Calculated properties

[HSE] w-aluminium nitride, C_N-Hf_Al associate, charge -1, spin 1/2, about Cs symmetry, nucleus: Al with 4 N at 1.85 to 1.90 Å, 3.2 Å from the atom with the most spin, mean of 2 alike (remark: the isotropic part lacks core polarization): smallest-magnitude principal value of the ²⁷Al hyperfine tensor = 20.7 MHz, principal ²⁷Al hyperfine coupling of second-largest magnitude = 21.2 MHz, ²⁷Al principal hyperfine constant A_ii (largest in magnitude) = 24.3 MHz